Task: estimate the r2SCAN+rVV10 result for barium orthovanadate (01$\bar{1}$2) deposited on lanthanum nitride (100).
Answer: W$_{sep}$ 0.597 J/m², shortest interatomic distance across the interface 2.56 Å and interface dipole potential step ΔV -0.833 eV

Task: estimate the r2SCAN+rVV10 result for bilayer FePS3 (remark: this method failed a lab check: work of separation).
Answer: work of separation W$_{sep}$ 0.269 J/m²

Q: What does r2SCAN+rVV10 give for Ti$_3$AlN (100) deposited on dimolybdenum nitride (001)?
A: The W$_{sep}$ is 4.83 J/m², the shortest interatomic distance across the interface is 2.01 Å and the contact potential difference Φ(film) − Φ(substrate) is 0.128 eV.

Q: What does r2SCAN+rVV10 give for barium magnesium fluoride (010) deposited on orthorhombic barium titanate (010)?
A: The W$_{sep}$ is 0.902 J/m², the shortest interatomic distance across the interface is 2.57 Å and the interface dipole potential step ΔV is -0.128 eV.